We ran MACE-MPA-0 (machine-learned potential) on intermetallic BaAu2AgZn2 [P-3m1, trigonal] and found that its shear modulus (Hill average) is 20.10 GPa, its Young's modulus (Hill average) is 53.07 GPa, its elastic constant C11 is 93.28 GPa, its elastic constant C12 is 49.56 GPa, its elastic constant C13 is 31.36 GPa and its elastic constant C33 is 55.53 GPa.
When Hg2Mg3S4Se [R3m, rhombohedral] is calculated with PET-OMat-S (machine-learned potential), the shear modulus (Hill average) is 17.30 GPa, the Young's modulus (Hill average) is 46.58 GPa, the elastic constant C11 is 74.84 GPa, the elastic constant C12 is 41.80 GPa, the elastic constant C13 is 35.63 GPa and the elastic constant C33 is 78.89 GPa.